DFT results

a-InGaZnO4, Zn atom (neighbours O at 1.89, 1.93, 2.02 and 2.20 Å; H at 1.75 Å; nearest metal Ga at 2.96 Å; 1.75 Å from the defect) at interstitial H (charge 0; as H on metal; nearest metals Zn at 1.8 Å, Zn at 2.3 Å, In at 3.2 Å, Ga at 3.2 Å and In at 3.3 Å) by LAK on r²SCAN geometries (remark: a learned potential made the glass; the structure isn't a minimum in HSE06; the isotropic part lacks core polarization; this form is never the stable one in HSE06) -> a_iso(⁶⁷Zn) -74.4 MHz, ⁶⁷Zn hyperfine coupling Axx (smallest-magnitude principal value) -49.0 MHz, principal ⁶⁷Zn HFCC (middle in magnitude) -77.4 MHz, zinc-67 principal hyperfine parameter A of largest magnitude -96.7 MHz
dried a-SiO2 slab with a free OH coverage of 1.4 nm⁻² and strained Si exposed at the surface, Mo atom (in C6H18MoN3; bonded to 3 N, and to 3 O of the surface) of reacted Mo(NMe2)4 (split into C6H18MoN3 (on O) and C2H6N (on Si)), adsorbed at an areal density of 0.69/nm² by r²SCAN on r²SCAN+rVV10 geometries (remark: one small patch, and a learned potential made the glass; the surface is metastable, as it has a lower form; other products may be lower) -> ground-state partial charge on Mo from Bader analysis 1.86 e, QTAIM charge of Mo in the presence of the core hole, including the hole's charge 1.66 e, increase in the adsorbate's Bader electron population with the core hole (an overestimate of the charge transfer) 0.25